Simulation summary

1. BaMg$_{2}$Ag$_{2}$Ga$_{2}$ (space group No. 166), In at the Ga position, sublattice concentration 1/8: MS-PBEl (remark: doubtful: it includes the strain energy of another functional's geometry) substitutional energy 0.06 eV